Calculated properties

Calculations on CsRu$_2$P$_2$ (I4/mmm) with a learned potential yield an energy of the lowest competing structure from a structure search relative to this crystal (both relaxed with an MLIP only) of 67 meV atom⁻¹.